Calculated properties

At the MS0 level, InY4Se2S [I4/mmm] shows a volume of 25 Å³/atom.